Crystal & Case & Theory & Remark & Result \\
\hline
the gas-phase ligand exchange Ir(acac)(CO)2 + Si2H6 → IrH(CO)2 + CH3C(O)CHC(CH3)OSiH2SiH3 & acac: acetylacetonate & ωB97X-D3(BJ) & - & molar entropy of the transition structure for elementary step 2 of 2 on the singlet PES relative to the separated reactants (298 K, 1 bar) -166.4 J/(mol K); zero-point energy contribution to the transition-state enthalpy relative to the separated reactants (singlet pathway, step 2 of 2) 3.0 kJ/mol \\
gas-phase reaction HfCpCl3 + HOSiH2OSiH2OH → Hf(OSiH2OSiH2OH)Cl3 + CpH & path: direct proton transfer from the second OH; second reactant: a molecular model of a pair of neighbouring silanols; surface modeled: silica & ωB97X-D3(BJ) & - & molar entropy of the transition structure for elementary step 1 of 2 on the singlet PES relative to the separated reactants (298 K, 1 bar) -227.0 J/(mol K); zero-point energy contribution to the transition-state enthalpy relative to the separated reactants (singlet pathway, step 1 of 2) -9.6 kJ/mol \\
gas-phase reaction WCl$_5$ + N$_2$H$_4$ → W(NH$_2$NH)Cl$_4$ + HCl & - & ωB97X-D3(BJ) & - & transition-state entropy at 298 K and 1 bar (relative to the separated reactants, doublet path, step 1 of 2) -193.5 J/(mol K); zero-point contribution to the transition-state enthalpy (relative to the separated reactants, doublet path, step 1 of 2) 7.7 kJ/mol \\
gas-phase insertion reaction of SiH$_2$ with RhH(CO)$_4$ giving Rh(SiH$_3$)(CO)$_4$ & - & ωB97X-D3(BJ) & - & molar entropy of the transition structure for elementary step 1 of 2 on the singlet PES relative to the separated reactants (298 K, 1 bar) -135.3 J/(mol K); zero-point energy contribution to the transition-state enthalpy relative to the separated reactants (singlet pathway, step 1 of 2) 6.2 kJ/mol \\
RhCl3 + BH3 → RhHCl2 + BH2Cl (gas-phase ligand exchange) & - & ωB97X-D3(BJ) & a ground state's spin is unsure & molar entropy of the transition structure for elementary step 1 of 2 on the singlet PES relative to the separated reactants (298 K, 1 bar) -164.6 J/(mol K); zero-point energy contribution to the transition-state enthalpy relative to the separated reactants (singlet pathway, step 1 of 2) 12.6 kJ/mol \\
gas-phase oxidative addition Ir(MeCp) + CH4 → IrH(MeCp)(CH3) & - & ωB97X-D3(BJ) & - & transition-state entropy at 298 K and 1 bar (relative to the separated reactants, triplet path, step 2 of 2) -131.4 J/(mol K); zero-point contribution to the transition-state enthalpy (relative to the separated reactants, triplet path, step 2 of 2) -3.8 kJ/mol \\
gas-phase reaction of Rh(CH$_2$CHCH$_2$)(CO)$_2$ with H$_2$ giving the oxidative-addition product RhH$_2$(CH$_2$CHCH$_2$)(CO)$_2$ & - & ωB97X-D3(BJ) & - & molar entropy of the transition structure for elementary step 2 of 2 on the singlet PES relative to the separated reactants (298 K, 1 bar) -115.9 J/(mol K); zero-point energy contribution to the transition-state enthalpy relative to the separated reactants (singlet pathway, step 2 of 2) 10.7 kJ/mol \\
gas-phase ligand exchange Mo(CH2CHCH2)Cp(CO)2 + Al(CH3)3 → Mo(CH2CHCH2)(CH3)(CO)2 + Al(CH3)2Cp & - & ωB97X-D3(BJ) & - & molar entropy of the transition structure for elementary step 1 of 2 on the singlet PES relative to the separated reactants (298 K, 1 bar) -201.8 J/(mol K); zero-point energy contribution to the transition-state enthalpy relative to the separated reactants (singlet pathway, step 1 of 2) 6.2 kJ/mol \\